{"formula": "PbNiF8", "sg": "R-3, no. 148", "xc": "r²SCAN", "theoretical density [g/cm^3]": 5.97, "E_hull (compound itself excluded from the hull) [meV per atom]": 42, "cohesive energy per atom [eV/atom]": 3.21}
{"formula": "diphosphorus pentoxide", "sg": "Pmn2_1, no. 31", "xc": "r2SCAN+rVV10", "theoretical density [g/cm^3]": 2.44, "E_hull (compound itself excluded from the hull) [meV per atom]": 73, "cohesive energy per atom [eV/atom]": 5.14, "experiment": "P2O5 (phase not stated): cohesive energy = 3385.8 kJ/mol (atomization enthalpy from thermochemical formation enthalpies); P4O10 (phase not stated): density = 2.3 g/cm³ (298 K)"}
{"formula": "CoMnF4", "sg": "Pm, no. 6", "xc": "r2SCAN+U", "theoretical density [g/cm^3]": 4.53, "E_hull (compound itself excluded from the hull) [meV per atom]": 29}
{"formula": "Cu3O4", "sg": "C2/m, no. 12", "xc": "r2SCAN+rVV10", "theoretical density [g/cm^3]": 6.15, "E_hull (compound itself excluded from the hull) [meV per atom]": 89, "cohesive energy per atom [eV/atom]": 4.02}
{"formula": "Pd6GeSiP", "sg": "P-6, no. 174", "xc": "r²SCAN", "theoretical density [g/cm^3]": 9.83, "cohesive energy per atom [eV/atom]": 4.64, "D(EF) [per eV per atom]": 0.18}
{"formula": "CrSnO4", "sg": "I4_1md, no. 109", "xc": "r2SCAN+U", "theoretical density [g/cm^3]": 6.01, "E_hull (compound itself excluded from the hull) [meV per atom]": 86}
{"formula": "Zr4FeNi", "sg": "I422, no. 97", "xc": "GGA-PBE", "theoretical density [g/cm^3]": 7.13, "E_hull (compound itself excluded from the hull) [meV per atom]": 21, "cohesive energy per atom [eV/atom]": 5.97, "D(EF) [per eV per atom]": 1.52}
{"formula": "ThSc2Hf6", "sg": "C2/m, no. 12", "case": "spin-restricted", "xc": "r²SCAN", "theoretical density [g/cm^3]": 10.84, "cohesive energy per atom [eV/atom]": 5.73, "D(EF) [per eV per atom]": 0.855}
{"formula": "CoWN2", "sg": "P6_3/mmc, no. 194", "xc": "r²SCAN", "theoretical density [g/cm^3]": 11.65, "E_hull (compound itself excluded from the hull) [meV per atom]": 0, "cohesive energy per atom [eV/atom]": 5.92}
{"formula": "LiV2O5", "sg": "Cmc2_1, no. 36", "xc": "r2SCAN+U", "theoretical density [g/cm^3]": 3.13}
{"formula": "Ta3Ni3BP2", "sg": "P-6, no. 174", "xc": "r²SCAN", "theoretical density [g/cm^3]": 11.94, "cohesive energy per atom [eV/atom]": 6.35, "D(EF) [per eV per atom]": 0.571}
{"formula": "aluminium phosphate", "sg": "C2, no. 5", "xc": "r²SCAN", "theoretical density [g/cm^3]": 1.96, "E_hull (compound itself excluded from the hull) [meV per atom]": 21, "cohesive energy per atom [eV/atom]": 5.90, "experiment": "AlPO4 (phase not stated): density = 2.6 g/cm³ (298 K)"}
{"formula": "strontium perrhenate", "sg": "I4/m, no. 87", "xc": "GGA-PBE", "theoretical density [g/cm^3]": 3.92, "cohesive energy per atom [eV/atom]": 5.94, "experiment": "SrRe2O8 (phase not stated): density = 4.95 g/cm³"}
{"formula": "GaV5O10", "sg": "P-1", "xc": "r2SCAN+U", "theoretical density [g/cm^3]": 4.92, "E_hull (compound itself excluded from the hull) [meV per atom]": 11}
{"formula": "Ba2CrRuO6", "sg": "P63mc", "xc": "r2SCAN+U", "theoretical density [g/cm^3]": 6.50}
{"formula": "cristobalite-type boron phosphate", "xc": "r²SCAN", "theoretical density [g/cm^3]": 2.79, "E_hull (compound itself excluded from the hull) [meV per atom]": -180, "cohesive energy per atom [eV/atom]": 5.94, "experiment": "density = 2.81 g/cm³"}
{"formula": "CaCu4P2", "sg": "P4_2/mnm, no. 136", "xc": "r²SCAN", "theoretical density [g/cm^3]": 5.96, "E_hull (compound itself excluded from the hull) [meV per atom]": -24, "cohesive energy per atom [eV/atom]": 4.00, "D(EF) [per eV per atom]": 0.17}
{"formula": "zinc-blende strontium oxide", "xc": "r²SCAN", "theoretical density [g/cm^3]": 3.95, "E_hull (compound itself excluded from the hull) [meV per atom]": 210, "cohesive energy per atom [eV/atom]": 5.08, "experiment": "SrO (Fm-3m): cohesive energy = 240 kcal/mol, or 5.2 eV per atom; SrO (rock salt, Fm-3m): density = 5.009 g/cm³ (polycrystal)"}
{"formula": "PbThF6", "sg": "P-6m2, no. 187", "xc": "r2SCAN+rVV10", "theoretical density [g/cm^3]": 8.21, "E_hull (compound itself excluded from the hull) [meV per atom]": 36, "cohesive energy per atom [eV/atom]": 5.58}
{"formula": "vanadyl dichloride", "sg": "Imm2, no. 44", "xc": "r2SCAN+U", "theoretical density [g/cm^3]": 2.90, "E_hull (compound itself excluded from the hull) [meV per atom]": -39, "experiment": "VOCl2 (orthorhombic, Immm): density = 2.99 g/cm³ (X-ray density)"}
{"formula": "GaIr3Se5", "sg": "P2_1, no. 4", "case": "spin-restricted", "xc": "r2SCAN+rVV10", "theoretical density [g/cm^3]": 10.32, "cohesive energy per atom [eV/atom]": 4.76, "D(EF) [per eV per atom]": 0.15}
{"formula": "Ti2Co", "sg": "I4/mcm", "case": "no spin", "xc": "GGA-PBE", "theoretical density [g/cm^3]": 5.73, "cohesive energy per atom [eV/atom]": 5.46, "D(EF) [per eV per atom]": 1.37}
{"formula": "ScNbN2", "sg": "R-3m", "xc": "r²SCAN", "theoretical density [g/cm^3]": 6.32, "cohesive energy per atom [eV/atom]": 6.74, "D(EF) [per eV per atom]": 0.36}
{"formula": "KLi2MnF6", "sg": "P-1, no. 2", "xc": "r2SCAN+U", "theoretical density [g/cm^3]": 2.81, "E_hull (compound itself excluded from the hull) [meV per atom]": 71}